At the RS-DDH level, PbSnS2 (Amm2) (ε_biax = +1% in the (001) plane, all other strains zero) shows a theoretical smallest direct gap of 1.147 eV.

According to SevenNet-l3i5 (machine-learned potential), Ba2Cd2Sb2O (I4/mmm) has a volume of 29.7 Å³ per atom.